Calculated properties

With GGA-PBEsol, we obtain for Co2Pt in Cmcm (uniaxially strained by -1.2% along [100]) a d_max from Co to its first coordination shell of 2.684 Å and a mean lateral strain ε_lat of 0.437 %.
With PET-OMat-S (machine-learned potential), we obtain for SnSi2 in Pmna (+3% uniaxial strain along [010]) a volume per atom of 24.4 Å³/atom.